Relaxed structures from a DFT study of these cases:
- solid Yb(C2H12B2N)2(thf)2 (C2H12B2N has SMILES [BH3-][N+]([BH3-])(C)C); molecular crystal
- gaseous Yb(C2H12B2N)2(thf)2 (C2H12B2N has SMILES [BH3-][N+]([BH3-])(C)C)

They can include metastable forms, forms that only their symmetry keeps from distorting, and reference structures, such as a clean host or a free molecule. Many lattices were held, and may come from another functional.

The crystal (YbB4C12H40N2O2), relaxed in rev-vdW-DF2 with the lattice free:
{"group": "P2_1/c", "cell": {"a": 8.993, "b": 20.875, "c": 13.722, "beta": 126.6}, "sites": [["B", "4e", 0.2473, 0.2286, 0.9036], ["B", "4e", 0.3074, 0.198, 0.1088], ["B", "4e", 0.3248, 0.0766, 0.6943], ["B", "4e", 0.4516, 0.6007, 0.8647], ["C", "4e", 0.0171, 0.5896, 0.3454], ["C", "4e", 0.0502, 0.5344, 0.2867], ["C", "4e", 0.0509, 0.5684, 0.1886], ["C", "4e", 0.1077, 0.657, 0.9304], ["C", "4e", 0.1198, 0.1315, 0.263], ["C", "4e", 0.1493, 0.1223, 0.9309], ["C", "4e", 0.2147, 0.7161, 0.9363], ["C", "4e", 0.2193, 0.7051, 0.1136], ["C", "4e", 0.2717, 0.7482, 0.5531], ["C", "4e", 0.335, 0.5544, 0.6621], ["C", "4e", 0.4754, 0.1425, 0.0371], ["C", "4e", 0.4778, 0.512, 0.1597], ["H", "4e", 0.0037, 0.0392, 0.393], ["H", "4e", 0.015, 0.1439, 0.8973], ["H", "4e", 0.0222, 0.1479, 0.6596], ["H", "4e", 0.0381, 0.0742, 0.1053], ["H", "4e", 0.0641, 0.5006, 0.7547], ["H", "4e", 0.0959, 0.2499, 0.8701], ["H", "4e", 0.1129, 0.1826, 0.2417], ["H", "4e", 0.1259, 0.7461, 0.855], ["H", "4e", 0.1429, 0.1037, 0.8535], ["H", "4e", 0.147, 0.6161, 0.4091], ["H", "4e", 0.155, 0.2207, 0.0706], ["H", "4e", 0.177, 0.7277, 0.1661], ["H", "4e", 0.1796, 0.0828, 0.9938], ["H", "4e", 0.1808, 0.5088, 0.3505], ["H", "4e", 0.1902, 0.5857, 0.2229], ["H", "4e", 0.1914, 0.7037, 0.53], ["H", "4e", 0.1918, 0.0711, 0.5867], ["H", "4e", 0.1948, 0.6135, 0.963], ["H", "4e", 0.2091, 0.5382, 0.6511], ["H", "4e", 0.241, 0.2097, 0.8172], ["H", "4e", 0.2641, 0.1152, 0.3104], ["H", "4e", 0.3015, 0.0436, 0.7576], ["H", "4e", 0.3079, 0.5842, 0.8483], ["H", "4e", 0.3136, 0.6036, 0.6276], ["H", "4e", 0.3316, 0.6704, 0.1715], ["H", "4e", 0.3355, 0.7015, 0.9402], ["H", "4e", 0.3461, 0.1331, 0.7267], ["H", "4e", 0.3476, 0.1544, 0.18], ["H", "4e", 0.3574, 0.5126, 0.0637], ["H", "4e", 0.3635, 0.5229, 0.6105], ["H", "4e", 0.3679, 0.2297, 0.4581], ["H", "4e", 0.3992, 0.0272, 0.3337], ["H", "4e", 0.4147, 0.6787, 0.4133], ["H", "4e", 0.4183, 0.0969, 0.5265], ["H", "4e", 0.4201, 0.7363, 0.6129], ["H", "4e", 0.4276, 0.24, 0.1583], ["H", "4e", 0.4376, 0.6556, 0.8268], ["H", "4e", 0.4541, 0.5454, 0.2115], ["H", "4e", 0.4678, 0.1255, 0.9582], ["H", "4e", 0.4932, 0.6019, 0.4017], ["N", "4e", 0.296, 0.1719, 0.9954], ["N", "4e", 0.4949, 0.5541, 0.7923], ["O", "4e", 0.0601, 0.6707, 0.0128], ["O", "4e", 0.0688, 0.1244, 0.3458], ["Yb", "4e", 0.2294, 0.1747, 0.5323]]}

A free molecule (4 B, 12 C, 40 H, 2 N, 2 O and 1 Yb atoms), relaxed in rev-vdW-DF2:
61
pbc="F F F"
H -2.527 1.454 -1.979
H -1.168 2.547 -1.556
H -1.457 1.741 1.939
H -3.149 1.304 1.518
H -2.715 -1.377 0.081
H -3.096 -1.68 1.816
H -0.943 -2.014 3.303
H 0.572 -1.988 2.343
H -3.022 4.078 -1.207
H -4.098 2.768 -0.649
H -3.306 3.744 1.481
H -1.645 3.899 0.837
H -2.947 -3.981 1.123
H -1.813 -3.596 -0.193
H -0.018 -4.028 1.214
H -1.092 -4.289 2.608
H 2.298 -2.205 -3.997
H 2.065 -0.475 -3.593
H 0.996 -1.252 -4.805
H -0.642 -2.885 -4.088
H -0.779 -3.302 -2.352
H 0.659 -3.836 -3.276
H 4.318 2.65 1.061
H 4.065 0.905 0.741
H 4.31 1.469 2.425
H 2.572 2.748 3.527
H 1.057 3.126 2.65
H 2.581 3.931 2.163
H -1.112 -0.458 -3.626
H 2.226 -2.913 -1.563
H 2.217 0.29 3.261
H 2.247 3.331 -0.229
H -1.21 -0.934 -1.671
H 0.137 0.429 -2.326
H 2.03 -0.95 -1.177
H 0.625 -2.258 -0.534
H 0.545 0.713 2.223
H 2.034 -0.365 1.372
H 2.054 1.371 -0.623
H 0.56 2.372 0.309
O -1.776 1.231 -0.052
O -1.105 -1.28 1.363
C -2.105 2.093 -1.191
C -2.248 1.85 1.182
C -2.375 -1.874 0.999
C -0.503 -2.207 2.308
C -3.06 3.141 -0.635
C -2.564 3.292 0.809
C -2.077 -3.367 0.849
C -0.858 -3.605 1.781
C 1.552 -1.405 -3.867
C -0.079 -3.029 -3.153
C 3.871 1.721 1.448
C 2.142 2.996 2.545
N 0.61 -1.771 -2.778
N 2.402 1.893 1.587
B -0.467 -0.613 -2.604
B 1.436 -1.998 -1.429
B 1.767 0.549 2.159
B 1.782 2.277 0.165
Yb 0.227 0.026 -0.039
